| compound | symmetry | method | theoretical offset of the lowest direct gap above the band gap from the TASK meta-GGA [eV] |
|---|---|---|---|
| calcium magnesium nitride | #164 | TASK | 0.14 |
| Cu2ZnSiSe2S2 | C2 | TASK | 0.00 |